Computed values

SrAg2S2 (I4/mmm) by HSE06 → density 5.671 g/cm³, mean distance to the nearest neighbour 2.795 Å, lattice constant a 3.979 Å, lattice constant c 13.59 Å, mean distance from the S site to its 4 nearest neighbours 2.686 Å
BaPdZn2 (R-3m), (0001) biaxial strain, ε = +3.6% by PET-OMAD-S (machine-learned potential) → energy relative to the unstrained cell 27.03 meV/atom, mean in-plane stress, positive in tension 4.838 GPa
NbMoGe2 (P3m1) by HSE12s → calculated band gap 0.00 eV
ThCr2Si2-type SrRh2As2, +3.6% uniaxial deformation along [001] by CHGNet 0.3.0 (machine-learned potential) → lowest optical phonon at the zone centre (negative if imaginary) 53.83 cm⁻¹
LiMgH3 (R3c), +0.75% shear strain between [11-20] and [1-100] by PBEsol → static dielectric constant 10.6
ordered Si0.5Sn0.5 (Cm), at a pressure of 3 GPa by LDA → volume 24.5 Å³/atom
ordered Cs0.5K0.5Se3At (R3) by r2SCAN → hole mass (harmonic mean over directions) 4.116 m_e
Zn2Ge2P3Sb (C2), -1.2% uniaxial strain along [010] by HSE06 → volume 21.9 Å³/atom